Hf₂Si₂SeS (P4mm)
functional: GGA-PBE
wavenumber of the lowest-lying optical phonon at the Brillouin zone centre (negative if imaginary): 94.34 1/cm

GaAlO₃ (R3c)
functional: GGA-PBE
wavenumber of the lowest-lying optical phonon at the Brillouin zone centre (negative if imaginary): 180.9 1/cm

chromium(II) hydride (Fm3̄m)
functional: GGA-PBE
remark: not the ground state
wavenumber of the lowest-lying optical phonon at the Brillouin zone centre (negative if imaginary): 1110 1/cm

ZrGeO4 (I-4m2)
functional: DFT-LDA
wavenumber of the lowest-lying optical phonon at the Brillouin zone centre (negative if imaginary): 160.9 1/cm
average electronic part of the relative permittivity: 4.379
static refractive index n(0) averaged over directions: 2.093
double refraction (ne − no): 0.023

AlSc₂YN₄ (I4/mmm)
functional: r2SCAN+D3(BJ)
wavenumber of the lowest-lying optical phonon at the Brillouin zone centre (negative if imaginary): -246.4 1/cm

rock-salt TiN (Fm-3m), +0.5% uniaxial strain along [110]
functional: GGA-PBEsol
wavenumber of the lowest-lying optical phonon at the Brillouin zone centre (negative if imaginary): 529.8 1/cm

Sn₂Na₂O₃ (R3̄m)
functional: SevenNet-0 (machine-learned potential)
wavenumber of the lowest-lying optical phonon at the Brillouin zone centre (negative if imaginary): -154.3 1/cm

WSiC₂ (P3m1)
functional: MACE-MPA-0 (machine-learned potential)
wavenumber of the lowest-lying optical phonon at the Brillouin zone centre (negative if imaginary): 12.11 1/cm